First-principles data

* Fm-3m Ag(111) on Fm-3m Pd(111): r²SCAN+rVV10 W<sub>sep</sub> 2.98 J m-2, shortest interatomic distance across the interface 2.62 Å, contact potential difference Φ(Ag) − Φ(Pd) -0.812 eV
* TaAs<sub>2</sub>(10-1)/In(101) interface, lattice match 2: r²SCAN+rVV10 W<sub>sep</sub> 1.05 J m-2, shortest interatomic distance across the interface 2.77 Å, contact potential difference Φ(TaAs<sub>2</sub>) − Φ(In) 0.944 eV
* I41/amd LuPO4(110) on Pmn21 Cu2MgSiS4(110): r²SCAN+rVV10 W<sub>sep</sub> 0.892 J m-2, shortest interatomic distance across the interface 1.97 Å, interface dipole Δ -0.325 eV
* Cu<sub>3</sub>Sn(001)/ZrNi<sub>3</sub>(10-10) interface: r²SCAN+rVV10 W<sub>sep</sub> 3.43 J m-2, shortest interatomic distance across the interface 2.60 Å, contact potential difference Φ(Cu<sub>3</sub>Sn) − Φ(ZrNi<sub>3</sub>) 0.786 eV